Experimentally, SiO2 (phase not stated) has a band gap of 9.0 eV (indirect).
Q: What does HSEsol give for α-cristobalite SiO2 [No. 92]?
A: The theoretical band gap is 7.3 eV.

Q: What does DFT-PBE give for Fe5Ni [No. 65]?
A: The theoretical band gap is 0.0 eV.